Calculated properties

PtAgCu3 (space group Cm) (+2.25% shear strain between [010] and [001]) was studied in PBE+SOC, where its DOS near EF (about ±0.2 eV) equals 0.356 states/eV per atom. Within PET-OMat-S (machine-learned potential), Ge3Sn3N8 (space group C2) is found to have a heat of formation of 0.14 eV per atom. Within DFT (PBEsol), Hf4TaC5 (space group R-3m, No. 166) is found to have an average volume per atom of 12.0 Å³/atom. RuNiSi4 (space group R-3m, No. 166) was studied in PET-OMat-S (machine-learned potential), where its Hill shear modulus equals 31.89 GPa, its Hill-averaged Young's modulus equals 89.35 GPa, its C11 equals 185.2 GPa, its C12 equals 132.3 GPa, its C13 equals 124.0 GPa and its C33 equals 226.2 GPa. Mg2TlAl (space group F-43m, No. 216) was studied in PBEsol+D3(BJ)-ATM, where its average volume per atom equals 21.1 Å³/atom. tetragonal BaTiO3 (space group P4mm, No. 99) was studied in DFT (PBE), where its frequency of the lowest Γ-point optical mode (negative values denote imaginary frequencies) equals -130.5 cm⁻¹. Within r2SCAN meta-GGA, KLiNb2O6 (space group R3m, No. 160) (+1.6% biaxial strain in the (0001) plane) is found to have a strain energy Es of 3.301 meV atom⁻¹ and a half-trace of the in-plane stress tensor (compression negative) of 2.111 GPa. rocksalt CdO was studied in DFT-LDA, where its longitudinal acoustic velocity (polycrystalline average) equals 5.202 km/s, its shear sound speed (polycrystalline) equals 2.423 km/s and its Debye temperature from elastic constants equals 349.0 K. Measurements on it find a Debye temperature of 255 K (NaCl type, 298 K, diffraction, X-ray Debye-Waller factors).